First-principles data

compound  symmetry  method  result
Th2USb2As3  P4/nmm  r2SCAN  enthalpy of formation -1.14 eV atom⁻¹
Cs2Ni3S2  R-3m  r2SCAN  largest atomic magnetic moment 0.67 Bohr magnetons; saturation magnetization 0.12 T; unsigned degree of spin polarisation at EF 100 %; energy gain of the FM state over the most stable alternative spin configuration 0.0 meV per magnetic atom